Calculations on the (10-10) surface plane of Nb2C (niobium carbide) (P-3m1) (8.1 Å thick) with DFT-r2SCAN yield a density of states within about 0.2 eV of the Fermi level of 0.733 states/eV per atom.
Calculations on Sc4CS3 (I4/mmm) with r2SCAN+D3(BJ) yield a density of states within about 0.2 eV of the Fermi level of 0.350 states/eV per atom.